| compound | method | oxygen-hydrogen distance in the activated complex (bond being broken) [Å] | length of the forming H-F bond in the transition state [Å] | imaginary frequency of the transition state (magnitude, rigid slab) [cm^-1] | Bader charge on the adsorbate in the transition state (net) [e] | ZPE correction to E_a,fwd [eV] |
|---|---|---|---|---|---|---|
| CH₃OH + F → CH₃O + HF reaction with all species adsorbed on Mo(321) | rev-vdW-DF2 | 1.23 | 1.14 | 290 | -0.72 | -0.10 |